Compound, Symmetry, Functional, Frequency of the lowest Γ-point optical mode (negative values denote imaginary frequencies) [cm-1]
Ti2CoPd, No. 123, MACE-MPA-0 (machine-learned potential), 78.66
SrNiCuSi, P-6m2, DFT (PBEsol), 49.86
MgTaNi2, No. 123, PET-OMat-S (machine-learned potential), 141.7
Sr8Ag, No. 139, MACE-MPA-0 (machine-learned potential), -26.35